RPBE predicts that N in the Σ11 (332) symmetric grain boundary with a [1-10] tilt axis in bcc Mo (1.07 at/nm² of solute) (remark: the same calculation in r2SCAN missed its lab check) has a ΔE_seg of the lowest-energy segregation site vs. the most stable bulk Mo site (negative = favourable) of -2.09 eV.